Simulation summary

[r2SCAN+rVV10] AgCaSb(11-20) slab (P6_3mc), top layer AgCaSb, then AgCaSb: Ag surface-atom displacement along the outward normal, referenced to the slab center = 0.00 Å, Sb surface-atom displacement along the outward normal, referenced to the slab center = 0.18 Å, Ca surface-atom displacement along the outward normal, referenced to the slab center = -0.23 Å
[r2SCAN] Sc5As4Se(001) slab (Immm), top layer a half-occupied layer of ScSe, then As: Sc surface-atom displacement along the outward normal, referenced to the slab center = -0.35 Å, Se surface-atom displacement along the outward normal, referenced to the slab center = 0.04 Å
[r2SCAN+rVV10] ordered SnSe1.5S0.5(10-1) slab (P-1), top layer Se (out of Sn2Se3), then S, Sn2Se2 (out of Sn2Se3) and Sn2Se3: Se surface-atom displacement along the outward normal, referenced to the slab center = -0.30 Å
[r2SCAN+rVV10] TaTe5(001) slab (Cmcm), top layer Te, then Te and TaTe: Te surface-atom displacement along the outward normal, referenced to the slab center = 0.00 Å
[r2SCAN+U] mikasaite (Fe2S3O12), (10-14) surface, top layer O, then Fe2O3: O surface-atom displacement along the outward normal, referenced to the slab center = 0.10 Å
[r2SCAN] columbite-type V2MgO6(110) slab, top layer O, then O and V: O surface-atom displacement along the outward normal, referenced to the slab center = -0.52 Å
[r2SCAN] Al2SiO (I-42d), (101) surface, ending in half a plane of Al over O: Al surface-atom displacement along the outward normal, referenced to the slab center = -0.42 Å
[r2SCAN] beta-ZnC2O4(001) slab, top layer O, then O and C: O surface-atom displacement along the outward normal, referenced to the slab center = 0.00 Å
[r2SCAN] perovskite-type Rh3LaB(110) slab, top layer a half-occupied layer of Rh, then LaRhB: Rh surface-atom displacement along the outward normal, referenced to the slab center = -0.29 Å
[r2SCAN] Ba2Ta6O21Te2(111) slab (C2/m), top layer O, then O, Te, O, Ba and O: O surface-atom displacement along the outward normal, referenced to the slab center = -0.19 Å
[r2SCAN+rVV10] CsNdTe2 (R-3m), (10-11) surface, ending in half a plane of Cs over Te: Cs surface-atom displacement along the outward normal, referenced to the slab center = 0.22 Å
[r2SCAN] AlAu2U(010) slab (Pnma), top layer a half-occupied layer of UAl, then Au: U surface-atom displacement along the outward normal, referenced to the slab center = -0.35 Å, Al surface-atom displacement along the outward normal, referenced to the slab center = -0.41 Å